{"formula": "amorphous InGaZnO4 of low density (4.75 g/cm³)", "case": "Ga atom (bonded to 4 O at 1.83 to 1.97 Å), defect-free, quenched sample 8", "xc": "r2SCAN", "remark": "such values missed their lab check; a learned potential made the glass", "nuclear quadrupole coupling constant C_Q of ⁷¹Ga [MHz]": 21.7, "asymmetry parameter η of the electric field gradient tensor": 0.76}